At the HSEsol level, Se_Sb (site 1 of 3) in Al2AsSb in Cm (sublattice concentration 1/8) shows an average DOS within approximately ±0.4 eV of the Fermi level of 0.210 states/eV per atom.
According to DFT (PBEsol), a neutral Rh vacancy in RhPdO2 in R-3m (28-atom cell) has an average DOS within approximately ±0.4 eV of the Fermi level of 0.527 states/eV per atom.
According to r²SCAN+SOC, As_Ge in Sc4Ru7Ge6 in Im-3m (sublattice concentration 1/12) has an average DOS within approximately ±0.4 eV of the Fermi level of 0.686 states/eV per atom.
At the DFT (r2SCAN) level, neutral H_i in Au7Bi in Fm-3m (supercell of 32 atoms) shows an average DOS within approximately ±0.4 eV of the Fermi level of 0.297 states/eV per atom.
According to TM, MoPt2Si3 in Pmc2_1 has an average DOS within approximately ±0.4 eV of the Fermi level of 0.210 states/eV per atom.
According to DFT (r2SCAN), Pt_Co (site 5 of 5) in Fe2Co5Ni3 in P3m1 (doped with 5% platinum) has an average DOS within approximately ±0.4 eV of the Fermi level of 0.943 states/eV per atom, a spin polarization P close to the Fermi level of -72.27 %, a M_tot per cell of 64.25 μB and a largest single-site spin moment (m_max) of 2.745 μB.
According to DFT (r2SCAN), YZr2Ni9 in R-3m has an average DOS within approximately ±0.4 eV of the Fermi level of 0.972 states/eV per atom, a Hill shear modulus of 72.69 GPa, a Hill-averaged Young's modulus of 191.9 GPa, an elastic stiffness constant C11 of 281.8 GPa, an elastic stiffness constant C12 of 136.8 GPa and an elastic stiffness constant C13 of 114.4 GPa.
At the HSE12s level, In_Si (3-fold site) in Hf3Cu4Si4 in C2/m (sublattice concentration 1/12) shows an average DOS within approximately ±0.4 eV of the Fermi level of 0.304 states/eV per atom.
At the DFT (r2SCAN) level, neutral V_Al (site 4 of 4) in AgAl7 in P4/mmm (supercell of 32 atoms) shows an average DOS within approximately ±0.4 eV of the Fermi level of 0.364 states/eV per atom.
At the AM05 level, Ga_Zn (site 1 of 4) in IrCoZn6 in Pmm2 (sublattice concentration 1/24) shows an average DOS within approximately ±0.4 eV of the Fermi level of 0.439 states/eV per atom.
At the SOGGA11 level, Ag4Cu2Al7In in Cm (two solute atoms far from each other) shows an average DOS within approximately ±0.4 eV of the Fermi level of 0.344 states/eV per atom.
According to rev-vdW-DF2, Pt_Ru in RuAl5 in I4/mcm (sublattice concentration 1/8) has an average DOS within approximately ±0.4 eV of the Fermi level of 0.422 states/eV per atom.